Formula  Space group  System  Functional  Result
scheelite-type NaTcO4  I41/a  temperature: 300, mass of: Na, mass: 107.9  Boltzmann equation in r2SCAN, with Na's mass set to 107.9  mean lattice thermal conductivity at 300 K by the Boltzmann equation in r2SCAN, with one element's mass changed 0.80 W/(m K); lattice thermal conductivity in its best direction at 300 K by the Boltzmann equation in r2SCAN, with one element's mass changed 0.84 W/(m K); lattice thermal conductivity in its worst direction at 300 K by the Boltzmann equation in r2SCAN, with one element's mass changed 0.72 W/(m K); ratio of the best direction's lattice thermal conductivity to the worst's at 300 K by the Boltzmann equation in r2SCAN, with one element's mass changed 1.17; mean lattice thermal conductivity with one isotope of each element at 300 K by the Boltzmann equation in r2SCAN, with one element's mass changed 0.81 W/(m K); mean width of the phonons, as a share of their frequency, at 300 K by the Boltzmann equation in r2SCAN, with one element's mass changed 6.23 %
Nb₄Ca₅O₁₅  P3̄c1  temperature: 300, mass of: Ca, mass: 87.6  Boltzmann equation in r2SCAN, with Ca's mass set to 87.6  mean width of the phonons, as a share of their frequency, at 300 K by the Boltzmann equation in r2SCAN, with one element's mass changed 4.56 %; share of the lattice thermal conductivity that is tunnelling between modes at 300 K by the Boltzmann equation in r2SCAN, with one element's mass changed 42.60 %; share of the heat-carrying phonons' scattering that is by four-phonon collisions at 300 K by the Boltzmann equation in r2SCAN, with one element's mass changed 13.7 %; free path beyond which half of the heat is carried at 300 K by the Boltzmann equation in r2SCAN, with one element's mass changed 10.6 nm
LiNbO3-type MgTiO3  R3c  (21-31) surface  DFT (r2SCAN)  surface energy 1.7 J/m2
HgReTi₂(001)  P4/mmm  -  r2SCAN+rVV10  surface energy 1.7 J/m2
Cd₂MgSe₃  Cc  -  DFT (r2SCAN)  electronic permittivity by r2SCAN 5.54
CaSnO3  Pnma  -  DFT (r2SCAN)  electron-phonon coupling λ with 0.05 electrons per atom in r2SCAN 0.449; logarithmic mean energy of the phonons that couple with 0.05 electrons per atom in r2SCAN 36.0 meV; superconducting temperature by anisotropic theory with 0.05 electrons per atom in r2SCAN 2.7 K; superconducting temperature with 0.05 electrons per atom in r2SCAN 2.7 K
CoFeP  Pnma  -  phonons alone in PBEsol, with the spins held in order, at 300 K  phonon-limited mean free path of electrons at 300 K 12.4 nm; phonon-limited resistivity at 300 K 52.56 μΩ cm
Er3Tl4  R-3  -  DFT (r2SCAN)  formation energy -0.4 eV/atom
RbSH  P21/m  -  r2SCAN+rVV10  largest acousto-optic figure of merit for longitudinal sound 24.84 10⁻¹⁵ s³/kg; largest Brillouin figure n⁷p²/ρv 251.6 10⁻⁹ m² s/kg; change of the mean refractive index with pressure 31.18 10⁻³ per GPa
Ge₂SeS  Pmc2₁  -  Boltzmann equation in r2SCAN+rVV10  share of the lattice thermal conductivity that is tunnelling between modes at 300 K by the Boltzmann equation in r2SCAN 3.00 %; ratio of the best direction's lattice thermal conductivity to the worst's at 300 K by the Boltzmann equation in r2SCAN 6.00; lattice thermal conductivity in its worst direction at 300 K by the Boltzmann equation in r2SCAN 1.59 W/(m K); mean width of the phonons, as a share of their frequency, at 300 K by the Boltzmann equation in r2SCAN 1.20 %; mean lattice thermal conductivity at 300 K by the Boltzmann equation in r2SCAN 4.83 W/(m K)
ZnIr₃Sm₃  Cmcm  -  DFT (r2SCAN)  formation energy -0.8 eV/atom
MoK₃F₆  Fm3̄m  -  HSE06 with independent particles, at long wavelengths  long-wave birefringence by independent particles on HSE06's bands 0.000; long-wave refractive index by independent particles on HSE06's bands 1.42
Cu₄Gd₄Cs₂S₉(100)  C2/m  -  DFT (r2SCAN)  surface energy 0.5 J/m2
GaSrP  Cmcm  -  DFT (r2SCAN)  formation energy -0.9 eV/atom
Fe₃Ge₂  P6̄m2  -  DFT (r2SCAN)  density 7.55 g/cm³; energy above competing phases 94 meV/atom; cohesive energy 4.32 eV/atom; states at Fermi level 0.48 per eV per atom
FeCo3Al2  P4/mmm  u: 0.1, j: 0.0, double counting: fixed, kelvin: 600, wavelength: 365  r2SCAN+DMFT at 600 K with U = 0.1 eV, J = 0 eV and a fixed double counting, paramagnetic, from the conductivity under 0.5 eV  plasma energy of the conductivity under 0.5 eV by DMFT 3.96 eV